Compound, System, Theory, Remark, Result
gas-phase addition MoO2(acac)2 + HCl → MoO(acac)2(OH)Cl, acac: acetylacetonate, PBE0-D3(BJ)//ωB97X-D3(BJ), "not checked against measurements; part of the path wasn't followed, so the barrier may be higher", activation enthalpy at 298 K relative to the separated reactants on the singlet surface 62.9 kJ mol⁻¹
gas-phase reaction Rh(thd)3 + NH3 → Rh(NH2)(thd)2 + Hthd, "thd: 2,2,6,6-tetramethyl-3,5-heptanedionato", r²SCAN-D4//PBE0-D3(BJ), not checked against measurements; the saddle lies below the separated products; a lower saddle may have been missed; the barrier from the reactants' complex may be much higher, "HTS − ΣH(separated reactants) at 298 K, one step 125.2 kJ mol⁻¹"